Computed values

At the GGA-PBEsol level, a (010)-oriented surface of LaN2 (C2/c) (t_film = 8.2 Å) shows a DOS within ~0.2 eV of E_F of 0.586 states/eV per atom. According to TM, a (001)-oriented surface of Ta2Rh2In (I4/mmm) (t_film = 8.4 Å) has a DOS within ~0.2 eV of E_F of 1.113 states/eV per atom. At the HSE level, a (100)-oriented surface of Hf2TaNbGe2 (Immm) (t_film = 5.7 Å) shows a DOS within ~0.2 eV of E_F of 0.761 states/eV per atom. According to GGA-PBEsol, a (100)-oriented surface of Zr2VSi2 (P4/mbm) (t_film = 9.9 Å) has a DOS within ~0.2 eV of E_F of 0.793 states/eV per atom, a spin polarization near E_F of -7.86 % and a maximum spin magnetic moment on a single atom of 1.453 μ_B. At the GGA-PBEsol level, the (010) surface of MgMnZn6 (Amm2) (4.1 Å film) shows a DOS within ~0.2 eV of E_F of 0.463 states/eV per atom and a maximum spin magnetic moment on a single atom of 3.209 μ_B. At the vdW-DF2 level, a thin film exposing the (11-20) face of BaPdAs (approximately 9 Å thick) shows a DOS within ~0.2 eV of E_F of 0.775 states/eV per atom. At the r²SCAN level, Ca2PtP (Amm2) shows a DOS within ~0.2 eV of E_F of 0.577 states/eV per atom and a mean magnitude of the group velocity on the Fermi surface of 2.950 10⁵ m/s. According to vdW-DF-cx, Mg2AuAg (Fm-3m) has a DOS within ~0.2 eV of E_F of 0.273 states/eV per atom and a mean magnitude of the group velocity on the Fermi surface of 12.67 10⁵ m/s. According to GGA-PBEsol, a (100)-oriented surface of UGeTe (I4/mmm) (t_film = 8.1 Å) has a DOS within ~0.2 eV of E_F of 2.410 states/eV per atom, a spin polarization near E_F of 81.44 % and a maximum spin magnetic moment on a single atom of 2.095 μ_B. According to MS2, a (100)-oriented surface of RuGeSi (P4/nmm) (t_film = 10.2 Å) has a DOS within ~0.2 eV of E_F of 0.344 states/eV per atom. According to rVV10, a 2D sheet of TaSnS4 (P21/m) (2-layer stack) has a DOS within ~0.2 eV of E_F of 0.244 states/eV per atom. At the r²SCAN level, a thin film exposing the (0001) face of TaNi3 (approx. thickness 13 Å, Cu instead of the outermost Ni) shows a DOS within ~0.2 eV of E_F of 0.944 states/eV per atom. At the HSE level, a (10-10)-oriented surface of Zr3Ir2AuAl3 (P-62m) (t_film = 6.3 Å) shows a DOS within ~0.2 eV of E_F of 0.647 states/eV per atom. At the GGA-PBEsol level, a (0001)-oriented surface of In2Te (P-3m1) (t_film = 22.1 Å) shows a DOS within ~0.2 eV of E_F of 0.327 states/eV per atom. According to GGA-PBEsol, a (001)-oriented surface of Au3Ag4In2 (C2/m) (t_film = 8.2 Å) (remark: doubtful) has a DOS within ~0.2 eV of E_F of 0.361 states/eV per atom. At the r²SCAN level, Sr3Ir2Ga4 (C2/m) shows a DOS within ~0.2 eV of E_F of 0.578 states/eV per atom, an arithmetic mean of the Voigt and Reuss shear moduli of 18.75 GPa, a VRH Young's modulus of 50.32 GPa, a VRH Poisson's ratio of 0.342, a longitudinal wave speed c_L in a polycrystal of 3.292 km s⁻¹ and an aggregate shear-wave velocity V_S of 1.613 km s⁻¹.